DFT results

## Tl2TaCl6 (space group #164)
r²SCAN results
bulk modulus: 16 GPa

## Co5Pt2 (space group C2/m), (001) surface, 11.4 Å film
HSEsol results
work function: 4.54 eV

## Mo3Al2C (space group #213)
PBEsol+DMFT results
largest lasting moment of a d shell in the paramagnet: 0.150 μB
largest instantaneous moment of a d shell: 1.752 μB

## Cs2MgCl4 (100) surface (space group #139), 10.1 Å slab
HSE results
surface energy: 0.17 J/m2

## La2Cu2GeSn (space group P-6m2), (11-20) surface, 4.4 Å film
r²SCAN results
electron affinity: 3.39 eV

## Ca3ZnO (space group R-3m), Cl substituting for O, 1 in 7
r²SCAN results
substitution energy: 3.45 eV

## Ti2Ni2GeSi (space group Pmc21), (110) surface, 9.7 Å film
HSE results
work function: 5.15 eV

## Ba4SrAu5 (110) surface (space group #123), 11.0 Å slab
r²SCAN results
work function: 2.34 eV

## YRhGa (space group #62)
r²SCAN results
density of states within about 0.4 eV of the Fermi level: 0.560 states/eV per atom

## L12-ordered CrPt3, Sn incorporated on the Cr sublattice, 1-in-8 replacement
SevenNet-0 (machine-learned potential) results
substitution energy: -0.31 eV

## Co3Pt2Al (101) surface (space group #123), 10.4 Å slab
BLYP results
work function: 4.14 eV

## potassium hexabromoiridate(IV) (space group #12)
r²SCAN results
volume: 30.5 Å³/atom

## MnAlSi (space group P4/nmm), (001) surface, 5.7 Å film
v2-sregTM results
remark: doubtful
net magnetic moment: 0.65 μB/atom

## Na4InBr5, (100)-oriented film, approx. thickness: 14 Å, orientation: {310} (parent cubic basis), substitution: K for outermost Na
GGA-PBEsol results
mean distance to the nearest neighbour: 2.939 Å
height between the outermost atoms: 13.41 Å
distance from a replaced site to the nearest atom of the rest of the film: 3.073 Å

## V6MnIn (space group #200), neutral In monovacancy, simulation box of 32 atoms
r²SCAN results
mean outward shift of the defect site's first shell of neighbours: -0.085 Å
largest shift of a host atom: 0.086 Å

## Cd3Se2Te (010) surface (space group #44), 13.2 Å slab
r2SCAN+SOC results
computed band gap: 1.29 eV

## MgZn5S5Se (space group #6)
HSE results
computed widest gap near the Fermi level: 3.088 eV
computed gap between filled and empty levels: 3.088 eV

## Re2SeTe3 (space group #2), 2D sheet, 2L
r2SCAN+D3(BJ) results
hole mass (harmonic mean over directions): 1.988 m_e

## Ti3Ru3IrPt2Sn3 (space group #44)
r²SCAN results
formation energy: -0.63 eV/atom

## Y3In3ZrTe8 (space group #166), As incorporated on the Te sublattice (6-fold site), 12.5% As substitution
LDA results
computed gap between filled and empty levels: 0.000 eV

## Ag5Cu2 (space group R-3m)
GGA-PBEsol results
computed band gap: 0.00 eV

## Rb2PtBr2I4 (space group I4/mmm)
HSE results
computed widest gap near the Fermi level: 1.224 eV
computed gap between filled and empty levels: 1.224 eV

## Cs2CuMnI2Cl4 (space group Fmmm)
TM results
net magnetic moment: 0.40 μB/atom

## Ba2MgAg7 (space group #115), neutral Mg-on-Ag antisite (site 5 of 5), simulation box of 30 atoms
r²SCAN results
mean outward shift of the defect site's first shell of neighbours: 0.146 Å
largest shift of a host atom: 0.444 Å